{"formula": "GaInPSb", "sg": "Pmm2", "xc": "MACE-MPA-0 (machine-learned potential)", "volume [Å³ per atom]": 28}
{"formula": "ordered Cd0.5Zn0.5Sc2O4", "sg": "F-43m, #216", "xc": "RPBE", "volume [Å³ per atom]": 13}
{"formula": "ordered Sn0.5Ge0.5", "sg": "P63mc, #186", "case": "uniaxially strained by +1.2% along [0001]", "xc": "DFT (LDA)", "remark": "without LO-TO splitting", "top optical phonon [cm⁻¹]": 239}
{"formula": "Sc2ZrAs2Se2", "sg": "Pmmm", "case": "+4.5% biaxial strain in the (010) plane", "xc": "DFT-PBEsol", "volume [Å³ per atom]": 24}